Calculations on In4SiS4 (Cc, no. 9) with r2SCAN+rVV10 and r2SCAN yield a frequency of the strongest Raman-active phonon of 96 cm-1, a percent area of the most intense Raman band of 20, a Raman efficiency (strongest line) of 11000 ×10⁻⁹ per cm per sr, a total Raman scattering efficiency of 57000 ×10⁻⁹ per cm per sr and an average high-frequency dielectric constant ε∞ of 11.22.

With r2SCAN, we obtain for SrGaAsO (P63mc, no. 186) a frequency of the strongest Raman-active phonon of 230 cm-1, a percent area of the most intense Raman band of 42, a Raman efficiency (strongest line) of 550 ×10⁻⁹ per cm per sr, a total Raman scattering efficiency of 1300 ×10⁻⁹ per cm per sr and an average high-frequency dielectric constant ε∞ of 7.01.

With r2SCAN, we obtain for BaAlF5 (P212121) a frequency of the strongest Raman-active phonon of 492 cm-1, a percent area of the most intense Raman band of 19, a Raman efficiency (strongest line) of 5.3 ×10⁻⁹ per cm per sr, a total Raman scattering efficiency of 27 ×10⁻⁹ per cm per sr and an average high-frequency dielectric constant ε∞ of 2.21.

With r2SCAN, we obtain for the zinc gallium aluminum selenide ZnGaAlSe4 (I-4, no. 82) a frequency of the strongest Raman-active phonon of 140 cm-1, a percent area of the most intense Raman band of 64, a Raman efficiency (strongest line) of 1900 ×10⁻⁹ per cm per sr, a total Raman scattering efficiency of 2900 ×10⁻⁹ per cm per sr and an average high-frequency dielectric constant ε∞ of 6.14.

Calculations on BaSrAg2S2F2 (P4mm, no. 99) with r2SCAN yield a frequency of the strongest Raman-active phonon of 60 cm-1, a percent area of the most intense Raman band of 43, a Raman efficiency (strongest line) of 350 ×10⁻⁹ per cm per sr, a total Raman scattering efficiency of 820 ×10⁻⁹ per cm per sr and an average high-frequency dielectric constant ε∞ of 4.70.

Calculations on the cesium lithium aluminum fluoride Cs2LiAl3F12 (R-3m, no. 166) with r2SCAN yield a frequency of the strongest Raman-active phonon of 546 cm-1, a percent area of the most intense Raman band of 59, a Raman efficiency (strongest line) of 7.0 ×10⁻⁹ per cm per sr, a total Raman scattering efficiency of 12 ×10⁻⁹ per cm per sr and an average high-frequency dielectric constant ε∞ of 2.07.

Calculations on AgCuIn2Sn2S8 (Imm2, no. 44) with r2SCAN yield a frequency of the strongest Raman-active phonon of 330 cm-1, a percent area of the most intense Raman band of 18, a Raman efficiency (strongest line) of 6100 ×10⁻⁹ per cm per sr, a total Raman scattering efficiency of 34000 ×10⁻⁹ per cm per sr and an average high-frequency dielectric constant ε∞ of 8.22.

With r2SCAN+rVV10 and r2SCAN, we obtain for AgAsSe3F6 (C2/m) a frequency of the strongest Raman-active phonon of 273 cm-1, a percent area of the most intense Raman band of 25, a Raman efficiency (strongest line) of 500 ×10⁻⁹ per cm per sr, a total Raman scattering efficiency of 2000 ×10⁻⁹ per cm per sr and an average high-frequency dielectric constant ε∞ of 3.63.